Computed values

Calculations on the gas-phase protolysis Sn(NH2)Cl3 + NH3 → Sn(NH2)2Cl2 + HCl with ωB97M-V//ωB97X-D3(BJ) yield a Eckart tunneling factor at the highest transition state (100 °C) of 1, a Eckart tunneling factor at the highest transition state (200 °C) of 1, a Eckart tunneling factor at the highest transition state (300 °C) of 1 and a Eckart tunneling factor at the highest transition state (400 °C) of 1.

With ωB97M-V//ωB97X-D3(BJ), we obtain for the gas-phase reaction MoO2(acac)2 + C6H5OH → MoO(OC6H5)(acac)2(OH) (second reactant: a molecular model of a phenolic hydroxyl; surface modeled: an oxidised carbon mask, or a resist; acac: acetylacetonate) a Eckart tunneling factor at the highest transition state (100 °C) of 3.1, a Eckart tunneling factor at the highest transition state (200 °C) of 2, a Eckart tunneling factor at the highest transition state (300 °C) of 1.6 and a Eckart tunneling factor at the highest transition state (400 °C) of 1.4.

Calculations on the gas-phase protolysis SiH2(CH3)2 + H2 → SiH3CH3 + CH4 with ωB97M-V//ωB97X-D3(BJ) yield a Eckart tunneling factor at the highest transition state (100 °C) of 14, a Eckart tunneling factor at the highest transition state (200 °C) of 3.5, a Eckart tunneling factor at the highest transition state (300 °C) of 2.2 and a Eckart tunneling factor at the highest transition state (400 °C) of 1.7.

Calculations on the protolysis reaction Co(CH₂CHCH₂)(CO)₃(g) + HN(CH₃)₂(g) → Co(N(CH₃)₂)(CO)₃(g) + CH₃CHCH₂(g) with ωB97M-V//ωB97X-D3(BJ) yield a Eckart tunneling factor at the highest transition state (100 °C, triplet path) of 6.8, a Eckart tunneling factor at the highest transition state (200 °C, triplet path) of 2.9, a Eckart tunneling factor at the highest transition state (300 °C, triplet path) of 2 and a Eckart tunneling factor at the highest transition state (400 °C, triplet path) of 1.6.

With ωB97M-V//ωB97X-D3(BJ), we obtain for the protolysis reaction RuCl₄(g) + CH₃CH(CH₃)OH(g) → Ru(CH₃CH(CH₃)O)Cl₃(g) + HCl(g) a Eckart tunneling factor at the highest transition state (100 °C) of 1, a Eckart tunneling factor at the highest transition state (200 °C) of 1, a Eckart tunneling factor at the highest transition state (300 °C) of 1 and a Eckart tunneling factor at the highest transition state (400 °C) of 1.

With ωB97M-V//ωB97X-D3(BJ), we obtain for the reaction NbI₅(g) + SiHCl₃(g) → Nb(SiCl₃)I₄(g) + HI(g) a Eckart tunneling factor at the highest transition state (100 °C) of 1, a Eckart tunneling factor at the highest transition state (200 °C) of 1, a Eckart tunneling factor at the highest transition state (300 °C) of 1 and a Eckart tunneling factor at the highest transition state (400 °C) of 1.

Calculations on the gas-phase insertion SiCl4 + GeH2 → GeH2ClSiCl3 with ωB97M-V//ωB97X-D3(BJ) yield a Eckart tunneling factor at the highest transition state (100 °C) of 1, a Eckart tunneling factor at the highest transition state (200 °C) of 1, a Eckart tunneling factor at the highest transition state (300 °C) of 1 and a Eckart tunneling factor at the highest transition state (400 °C) of 1.

Calculations on the gas-phase reaction MoOCl₄ + CH₃C(O)OH → MoO(CH₃C(O)O)Cl₃ + HCl with ωB97M-V//ωB97X-D3(BJ) yield a Eckart tunneling factor at the highest transition state (100 °C) of 1, a Eckart tunneling factor at the highest transition state (200 °C) of 1, a Eckart tunneling factor at the highest transition state (300 °C) of 1 and a Eckart tunneling factor at the highest transition state (400 °C) of 1.

Calculations on the homogeneous gas reaction in which VOCl₃ and Al(C₂H₅)₃ swap ligands to yield VO(C₂H₅)Cl₂ and Al(C₂H₅)₂Cl with ωB97M-V//ωB97X-D3(BJ) yield a Eckart tunneling factor at the highest transition state (100 °C) of 1, a Eckart tunneling factor at the highest transition state (200 °C) of 1, a Eckart tunneling factor at the highest transition state (300 °C) of 1 and a Eckart tunneling factor at the highest transition state (400 °C) of 1.

Calculations on the gas-phase ligand exchange Co(acac)2 + Si2H6 → CoH(acac) + CH3C(O)CHC(CH3)OSiH2SiH3 (acac: acetylacetonate) with ωB97M-V//ωB97X-D3(BJ) yield a Eckart tunneling factor at the highest transition state (100 °C) of 1, a Eckart tunneling factor at the highest transition state (200 °C) of 1, a Eckart tunneling factor at the highest transition state (300 °C) of 1 and a Eckart tunneling factor at the highest transition state (400 °C) of 1.

With ωB97M-V//ωB97X-D3(BJ) (ωB97X-V for some structures), we obtain for O + W(CH₃)₆ → OH + W(CH₂)(CH₃)₅ (abstraction, gas phase) a Eckart tunneling factor at the highest transition state (100 °C) of 1, a Eckart tunneling factor at the highest transition state (200 °C) of 1, a Eckart tunneling factor at the highest transition state (300 °C) of 0.99 and a Eckart tunneling factor at the highest transition state (400 °C) of 0.98.

Calculations on the gas-phase formation of W(CH₃)₅I and CH₄ from W(CH₃)₆ and HI by protonolysis with ωB97M-V//ωB97X-D3(BJ) yield a Eckart tunneling factor at the highest transition state (100 °C) of 1, a Eckart tunneling factor at the highest transition state (200 °C) of 1, a Eckart tunneling factor at the highest transition state (300 °C) of 1 and a Eckart tunneling factor at the highest transition state (400 °C) of 1.

Calculations on the gas-phase addition of H₂O to W((CH₃)₃CN)2(N(CH₃)₂)2 giving W((CH₃)₃CNH)((CH₃)₃CN)(N(CH₃)₂)2(OH) with ωB97M-V//ωB97X-D3(BJ) yield a Eckart tunneling factor at the highest transition state (100 °C) of 3.5, a Eckart tunneling factor at the highest transition state (200 °C) of 2.1, a Eckart tunneling factor at the highest transition state (300 °C) of 1.7 and a Eckart tunneling factor at the highest transition state (400 °C) of 1.4.

Calculations on O + Al(C₂H₅)₃ → OH + Al(CH₃CH)(C₂H₅)₂ (abstraction, gas phase) with ωB97M-V//ωB97X-D3(BJ) yield a Eckart tunneling factor at the highest transition state (100 °C) of 1, a Eckart tunneling factor at the highest transition state (200 °C) of 1, a Eckart tunneling factor at the highest transition state (300 °C) of 1 and a Eckart tunneling factor at the highest transition state (400 °C) of 1.

With ωB97M-V//ωB97X-D3(BJ), we obtain for the insertion reaction SiH₃N(CH₃)₂ + SiHCl → CH₃N(CH₃)SiH₂SiH₂Cl in the gas phase a Eckart tunneling factor at the highest transition state (100 °C) of 1, a Eckart tunneling factor at the highest transition state (200 °C) of 1, a Eckart tunneling factor at the highest transition state (300 °C) of 1 and a Eckart tunneling factor at the highest transition state (400 °C) of 1.